First-principles data

| Formula | Symmetry | System | Functional | Remark | Result |
|---|---|---|---|---|---|
| TaMoIr2Co4 | Amm2 | - | GGA-PBEsol | - | N(E) within ~0.4 eV of E_F 0.813 states/eV per atom; spin polarization P close to the Fermi level -0.87 %; maximum local spin moment 0.245 μ_B |
| LaZrNi8B2 | P6/mmm | - | HSE | - | N(E) within ~0.4 eV of E_F 0.391 states/eV per atom |
| HfNb11 | Cmmm | - | HSE | - | N(E) within ~0.4 eV of E_F 1.155 states/eV per atom |
| Ti3Pb | Cmcm | - | vdW-DF-C09 | - | N(E) within ~0.4 eV of E_F 1.247 states/eV per atom |
| CaZrFe4Si4 | P4/mmm | neutral Zr vacancy, 40-atom cell | GGA-PBEsol | doubtful | N(E) within ~0.4 eV of E_F 0.951 states/eV per atom; M_tot per cell 6.161 μ_B |
| ditungsten boride (W2B) | I4/mcm | Fe_W defect, 6.25% Fe | r²SCAN+rVV10 | - | N(E) within ~0.4 eV of E_F 0.477 states/eV per atom; spin polarization P close to the Fermi level -5.80 %; M_tot per cell 2.137 μ_B; maximum local spin moment 2.462 μ_B |
| Ti3Mo2Ni | P4/mmm | - | LDA | - | N(E) within ~0.4 eV of E_F 1.105 states/eV per atom |
| TaFe4In | F-43m | - | r²SCAN+SOC | - | N(E) within ~0.4 eV of E_F 0.644 states/eV per atom; maximum local spin moment 2.405 μ_B; largest magnitude of the atomic orbital moment μ_L 0.060 μ_B |
| Pt5Ag | P4/mmm | neutral V_Ag defect, 24-atom cell | HSE | - | N(E) within ~0.4 eV of E_F 0.942 states/eV per atom |
| Ca2Cu4ZnGe3 | P-4m2 | - | TM | - | N(E) within ~0.4 eV of E_F 0.408 states/eV per atom |
| Sc2WBiO8 | Cmmm | neutral V_Sc defect, 24-atom cell | GGA-PBEsol | - | N(E) within ~0.4 eV of E_F 0.455 states/eV per atom |
| Y2PdAg | Fm-3m | - | LDA | - | N(E) within ~0.4 eV of E_F 0.742 states/eV per atom |
| Ag2CuSn | P4/mmm | Pd substituting for Cu, 1 in 8 | LDA | - | N(E) within ~0.4 eV of E_F 0.315 states/eV per atom |
| ScCu4In | F-43m | Zn substituting for Cu, 1 in 16 | HSE03 | - | N(E) within ~0.4 eV of E_F 0.265 states/eV per atom |
| SrRhGa3 | I4mm | neutral V_Rh defect, 25-atom cell | r²SCAN | - | N(E) within ~0.4 eV of E_F 0.483 states/eV per atom |
| Ni5GaSe8 | I-4m2 | neutral V_Ni defect (6-fold site), 28-atom cell | MGGAC | - | N(E) within ~0.4 eV of E_F 0.611 states/eV per atom |